| formula | space group | functional | remark | energy of mixing from Mn2FeAl and Mn2VAl in the Fm-3m structure [meV/atom] |
|---|---|---|---|---|
| Mn8V3FeAl4 | Pm-3m | mBEEF | doubtful: it includes the strain energy of another functional's geometry | 26.17 |
| Mn-V-Fe-Al compound Mn4VFeAl2 | P4/mmm, No. 123 | PET-OMat-S (machine-learned potential) | doubtful: the cell and its end members may not have kept one structure | -2.104 |